First-principles data

Ge1 Se6 Sn4 (#9)
functional: r2SCAN+rVV10
calculated min. direct gap (incl. SOC): 0.80 eV

RbAu2P (Cmcm)
functional: r2SCAN+rVV10
calculated min. direct gap (incl. SOC): 1.15 eV